Calculated properties

Within PET-OMat-S (machine-learned potential), orthorhombic zirconium cobalt nickel germanide (Zr₂CoNi₃Ge₃) (Amm2, #38) (+2% isotropic strain within the (001) plane) is found to have an energy difference ΔE with respect to the unstrained lattice of 9.957 meV/atom and an average in-plane normal stress (+ tensile, − compressive) of 5.316 GPa.
Ga3AlN4 (P3m1) (-1.6% uniaxial strain along [0001]) was studied in GFN1-xTB (tight binding), where its energy difference ΔE with respect to the unstrained lattice equals 1.801 meV/atom and its stress along the uniaxial loading direction (positive for tension) equals -2.832 GPa.
kyanite (Al₂SiO₅) (-3.6% biaxial strain parallel to (100), zero out-of-plane strain) was studied in PET-OMat-S+D3(BJ) (machine-learned potential), where its energy difference ΔE with respect to the unstrained lattice equals 37.03 meV/atom and its average in-plane normal stress (+ tensile, − compressive) equals -19.11 GPa.
Within PET-MAD-S 1.6 (machine-learned potential), orthorhombic scandium digermanide (Cmcm, #63) (+3.38% shear deformation between [100] and [001]) is found to have an energy difference ΔE with respect to the unstrained lattice of 4.840 meV/atom and a shearing stress of 2.500 GPa.
orthorhombic lead dioxide (Pnma, #62) (+2% axial strain in the [010] direction) was studied in r2SCAN meta-GGA, where its energy difference ΔE with respect to the unstrained lattice equals 1.799 meV/atom and its stress along the uniaxial loading direction (positive for tension) equals 2.270 GPa.
monoclinic nickel silver sulfide (Ni₂AgS₄) (P2/m, #10) (-0.8% isotropic strain within the (001) plane) was studied in PET-OMat-S (machine-learned potential), where its energy difference ΔE with respect to the unstrained lattice equals 0.938 meV/atom and its average in-plane normal stress (+ tensile, − compressive) equals -1.028 GPa.
Within PBEsol+D3(BJ), alpha-PbO2-type germanium dioxide (Pbcn, #60) (-3% isotropic strain within the (010) plane) is found to have an energy difference ΔE with respect to the unstrained lattice of 25.34 meV/atom and an average in-plane normal stress (+ tensile, − compressive) of -14.89 GPa.
rhombohedral Sb₄S₃ (R3̄m, #166) (-1% isotropic strain within the (0001) plane) was studied in DFT-LDA (remark: doubtful: it relaxed to a cell whose proportions differ from the given one's by over 8%), where its energy difference ΔE with respect to the unstrained lattice equals 1.561 meV/atom and its average in-plane normal stress (+ tensile, − compressive) equals -1.008 GPa.
tetragonal intermetallic ZrIr₂Co (P4/mmm, #123) (-3.6% biaxial strain parallel to (100), zero out-of-plane strain) was studied in PET-OMat-S (machine-learned potential), where its energy difference ΔE with respect to the unstrained lattice equals 70.77 meV/atom and its average in-plane normal stress (+ tensile, − compressive) equals -23.25 GPa.
Within PET-OMat-S (machine-learned potential), InGe2Te3 (Immm) (+1.5% biaxial strain in the (001) plane) is found to have an energy difference ΔE with respect to the unstrained lattice of 3.395 meV/atom and an average in-plane normal stress (+ tensile, − compressive) of 1.277 GPa.
SrHfO3 (Cmcm) (+1% uniaxial strain along [100]) was studied in PET-OMAD-S (machine-learned potential), where its energy difference ΔE with respect to the unstrained lattice equals 0.522 meV/atom and its stress along the uniaxial loading direction (positive for tension) equals 0.798 GPa.
monoclinic niobium diphosphide (C2/m, #12) (+2% isotropic strain within the (001) plane) was studied in HSE03, where its energy difference ΔE with respect to the unstrained lattice equals 13.90 meV/atom and its average in-plane normal stress (+ tensile, − compressive) equals 6.057 GPa.
Within PET-MAD-S 1.6 (machine-learned potential), rhombohedral molybdenum tin selenide (Mo₁₅Sn₂Se₁₉) (R3̄c, #167) (-1% isotropic strain within the (0001) plane) is found to have an energy difference ΔE with respect to the unstrained lattice of 0.690 meV/atom and an average in-plane normal stress (+ tensile, − compressive) of -0.491 GPa.
trigonal SnSeO (P3₁, #144) (+1% isotropic strain within the (0001) plane) was studied in MACE-MPA-0+D3(BJ) (machine-learned potential), where its energy difference ΔE with respect to the unstrained lattice equals 0.544 meV/atom and its average in-plane normal stress (+ tensile, − compressive) equals 0.350 GPa.
hexagonal nickel cobalt germanide (NiCo₆Ge) (P6̄m2, #187) (-1.5% isotropic strain within the (0001) plane) was studied in SevenNet-l3i5 (machine-learned potential), where its energy difference ΔE with respect to the unstrained lattice equals 5.531 meV/atom and its average in-plane normal stress (+ tensile, − compressive) equals -5.346 GPa.
Within PET-MAD-S 1.6 (machine-learned potential), cubic Cu₃AsS₄ (P4̄3m, #215) (+2% biaxial strain parallel to (111), zero out-of-plane strain) is found to have an energy difference ΔE with respect to the unstrained lattice of 8.248 meV/atom and an average in-plane normal stress (+ tensile, − compressive) of 3.449 GPa.
Within r2SCAN meta-GGA, chalcopyrite copper gallium sulfide (-1.2% isotropic strain within the (110) plane) is found to have an energy difference ΔE with respect to the unstrained lattice of 2.911 meV/atom and an average in-plane normal stress (+ tensile, − compressive) of -2.010 GPa.
monoclinic In₂Cu₂Hf₂Se₅S (Pm, #6) (+3% axial strain in the [100] direction) was studied in DFT (PBEsol), where its energy difference ΔE with respect to the unstrained lattice equals 2.152 meV/atom and its stress along the uniaxial loading direction (positive for tension) equals 1.062 GPa.
Within DFT (PBEsol), monoclinic Ca₄Sn₂S₃O₅ (Pm, #6) (+1% isotropic strain within the (001) plane) is found to have an energy difference ΔE with respect to the unstrained lattice of 1.378 meV/atom and an average in-plane normal stress (+ tensile, − compressive) of 1.423 GPa.
Within r²SCAN+rVV10, C4H5NO4S (P-1) (+3% biaxial strain in the (001) plane) is found to have an energy difference ΔE with respect to the unstrained lattice of 1.172 meV/atom and an average in-plane normal stress (+ tensile, − compressive) of 0.608 GPa.
Within DFT (PBEsol), Ga4Al2PSb5 (R3) (-3% biaxial strain in the (10-10) plane) is found to have an energy difference ΔE with respect to the unstrained lattice of 17.81 meV/atom and an average in-plane normal stress (+ tensile, − compressive) of -3.473 GPa.
Within r2SCAN meta-GGA, LiNbO3-type ZnTiO3 (R3c) (+3.6% uniaxial strain along [0001], other dimensions held) is found to have an energy difference ΔE with respect to the unstrained lattice of 10.09 meV/atom and a stress along the uniaxial loading direction (positive for tension) of 8.860 GPa.
Within DFT (PBEsol), tetragonal barium hafnium oxide (Ba₂HfO₄) (I4/mmm, #139) (+1% isotropic strain within the (110) plane) is found to have an energy difference ΔE with respect to the unstrained lattice of 2.016 meV/atom and an average in-plane normal stress (+ tensile, − compressive) of 2.151 GPa.
Within SOGGA, monoclinic Ga₂Al₆N₆AsP (Cm, #8) (uniaxially strained by +3% along [100], zero transverse strain) is found to have an energy difference ΔE with respect to the unstrained lattice of 9.668 meV/atom and a stress along the uniaxial loading direction (positive for tension) of 7.981 GPa.
Within PET-OMAD-S (machine-learned potential), monoclinic Cu₄Al₂InBS₈ (C2, #5) (+1% isotropic strain within the (001) plane) is found to have an energy difference ΔE with respect to the unstrained lattice of 1.611 meV/atom and an average in-plane normal stress (+ tensile, − compressive) of 1.479 GPa.
trigonal ZrSnS₂Se₂ (P3m1, #156) (+1.2% isotropic strain within the (0001) plane) was studied in PET-MAD-S 1.6+D3(BJ) (machine-learned potential), where its energy difference ΔE with respect to the unstrained lattice equals 3.418 meV/atom and its average in-plane normal stress (+ tensile, − compressive) equals 1.781 GPa.
monoclinic lithium manganese oxide (Li₇Mn₅O₁₂) (P2/m, #10) (-3% biaxial strain parallel to (100), zero out-of-plane strain) was studied in MACE-MPA-0 (machine-learned potential), where its energy difference ΔE with respect to the unstrained lattice equals 18.24 meV/atom and its average in-plane normal stress (+ tensile, − compressive) equals -11.34 GPa.
Within DFT (PBEsol), monoclinic niobium pentoxide (C2/m, #12) (+4.5% shear deformation between [001] and [010]) is found to have an energy difference ΔE with respect to the unstrained lattice of 2.063 meV/atom and a shearing stress of 0.838 GPa.
Within SevenNet-0+D3(BJ) (machine-learned potential), monoclinic Rb₂SrCaAsP (Pm, #6) (-1.5% axial strain in the [100] direction) is found to have an energy difference ΔE with respect to the unstrained lattice of 0.460 meV/atom and a stress along the uniaxial loading direction (positive for tension) of -0.244 GPa.
Within CHGNet 0.3.0 (machine-learned potential), hexagonal vanadium germanide (V₅Ge₃) (P6₃/mcm, #193) (+3% biaxial strain parallel to (0001), zero out-of-plane strain) is found to have an energy difference ΔE with respect to the unstrained lattice of 20.44 meV/atom and an average in-plane normal stress (+ tensile, − compressive) of 7.740 GPa.
Within DFT (PBEsol), BaGe4O9 (P321) (+1.6% biaxial strain in the (11-20) plane, other dimensions held) (remark: doubtful: two programs disagree under PBEsol) is found to have an energy difference ΔE with respect to the unstrained lattice of 4.561 meV/atom.
C2N4O4Te3 (C2/c) (+2.4% uniaxial strain along [010], other dimensions held) was studied in r²SCAN+D3(BJ) (remark: doubtful: the cell isn't fully relaxed), where its energy difference ΔE with respect to the unstrained lattice equals 1.420 meV/atom and its stress along the uniaxial loading direction (positive for tension) equals 0.997 GPa.